Calculated properties

formula	space group	case	functional	remark	result
hydroxylated monoclinic ZrO2(-111) surface (4.5 bridging OH/nm²)	-	N atom (in C11H24HfN3; bonded to H, 2 C and Hf; donating an H bond to O) of reacted HfCp(NMe2)3 (turned into C11H24HfN3 (with H from the slab, on O)), coverage 0.75 × 10¹⁴ cm⁻²	HSE06 ΔSCF on r2SCAN+rVV10 geometries	its lab check passed, but had no case like this; other products may be lower	N 1s core-electron binding energy (CEBE) from the adsorbate-free substrate's vacuum level on a scale anchored to one measured line 403.98 eV
silicon (100) surface in the 2×1 reconstruction with one hydrogen atom bonded to each dimer atom	-	Cl atom (bonded to Al; one of 3 alike) of intact adsorbed AlCl3, coverage 0.85 × 10¹⁴ cm⁻²	r2SCAN ΔSCF on r2SCAN+rVV10 geometries	its lab check passed, but had no case like this	Cl 2p3/2 core-electron binding energy (CEBE) from the adsorbate-free substrate's vacuum level on a scale anchored to one measured line 203.92 eV
N-doped amorphous Ga-Zn-O (one N_O, Ga:Zn = 1:1)	-	at the oxygen site bound to gallium at 1.83 and 1.84 Å and to zinc at 1.98 Å before defect formation	HISS	a learned potential made the glass; not checked against measurements, and a related check on crystals missed; one site in one model	incorporation energy of ½N2 into the O vacancy (initial charge 0, final charge -1, Fermi energy at the CBM, negative if exothermic) -1.64 eV; incorporation energy of ½N2 into the O vacancy (initial charge +2, final charge -1, Fermi energy at the CBM, negative if exothermic) -4.42 eV
monoclinic HfO2	P21/c, monoclinic	Rh replacing Hf (Rh_{Hf}), μi = μi(pure element) for every species	r2SCAN with HSE06 band edges	not checked against measurements	formation energy for EF in the middle of the band gap 9.39 eV; thermodynamically stable charge state at EF = E_VBM + Eg/2 -1 e
TiCl4 adsorbed on bare GaP(110)	-	coverage 0.80 per nm², intact	r2SCAN+rVV10	-	energy cost of deforming the surface to its adsorbed geometry 0.68 eV; energy cost of distorting the adsorbate from its free geometry to its adsorbed geometry 2.84 eV; interaction energy between the deformed adsorbate and the deformed surface -4.64 eV; nonlocal vdW term of the adsorption energy -0.46 eV; ΔE_ZPE on adsorption 0.01 eV; largest harmonic wavenumber of the adsorbed species 424 1/cm
polar orthorhombic (Pca21) ZrO2 with Ti on 6.25% of the cation sites	-	(111) film at +2% biaxial strain, one quasi-random Zr30Ti2O64 cell, uniform polarization reversal with the polar and spacer layers swapping roles	LDA	not checked against measurements	switching barrier Eb 22.2 meV per formula unit; energy difference between the reversed and initial states at fixed dopant positions 0.0 meV per formula unit; half the switched polarization along c 48.5 μC/cm²
TiSi2	Fddd, orthorhombic	Ag diffusing by the vacancy mechanism, replacing silicon, with a silicon-site vacancy as its partner, axes labelled in order of increasing length a, b, c	r2SCAN	not checked against measurements	vacancy–solute binding energy, positive for attraction 0.64 eV
transition state for diffusion of Cl into the Al-terminated θ-CuAl2(001) surface	-	Cl areal density 1.4 nm⁻², path endpoints: lowest-energy subsurface sites ≤ 2.15 Å and 2.15–4.3 Å deep	rev-vdW-DF2	-	lower transverse-mode frequency of chlorine in the rigid-lattice approximation 137 1/cm; vibrational wavenumber of Cl in the frozen host (upper of two modes normal to the path) 273 1/cm
the gas-phase ion-pair formation e⁻ + AlMe2(AsH3) → AlMe(AsH3)⁺ + CH3⁻ + e⁻	-	-	ωB97M-V//ωB97X-D3(BJ)	not checked against measurements	Eth (thermochemical, 0 K) 8.72 eV
the reaction SiF* → F* + Si* on W(110)	-	-	r2SCAN+rVV10//rev-vdW-DF2	not checked against measurements	ΔE_rxn (species adsorbed separately) 0.31 eV
amorphous In-Zn oxide (In:Zn = 1:3)	-	In atom (with a share of the trapped electrons; neighbours O at 2.20, 2.21, 2.23, 2.26 and 2.39 Å; nearest metal Zn at 2.88 Å; 1.75 Å from the defect) at an O vacancy (charge 0; the missing O was bonded to 2 In and 2 Zn; nearest metals In at 1.7 Å, Zn at 2.3 Å, In at 2.5 Å, Zn at 2.6 Å and Zn at 3.1 Å)	r2SCAN ΔSCF	not checked against measurements; a learned potential made the glass; it may ionize in a larger cell; includes a lasting rearrangement of the glass	In 3d core-level shift (CLS) from the mean In binding energy in the pristine film -0.59 eV
the reaction AlCpI* → Al(Cp)* + I* on Al-terminated Al3Ta(110)	-	-	optB88-vdW//rev-vdW-DF2	the same calculation in rev-vdW-DF2 missed its lab check	energy barrier for the surface reaction from the adsorbed initial state 0.26 eV